Computed values

- CuO(s) in P21/c, etch reaction CuO(s) + 2 HCl(g) + TMEDA(g) → CuCl2(TMEDA)(g) + H2O(g) (TMEDA = tetramethylethylenediamine): r²SCAN+rVV10 (remark: r2SCAN+rVV10 distorts this crystal's cell) overall reaction energy per atom removed -1.37 eV